DFT results

At the optB88-vdW level, Ni₆PtIrSi₈ (space group Pm) (ε_biax = +1.2% in the (001) plane) shows a calculated band-gap energy of 0.00 eV. According to DFT-PBE, AlB₄N₄P (space group R3m) (ε_biax = +1.5% in the (0001) plane) has a calculated band-gap energy of 0.00 eV. At the DFT (LDA) level, Sc₂CO (space group R3̄m) (ε_biax = +0.8% in the (0001) plane) shows a calculated band-gap energy of 0.00 eV. At the DFT-PBE level, WTaHf (space group Imma) (with the lattice vectors of HfVW) shows a calculated band-gap energy of 0.00 eV.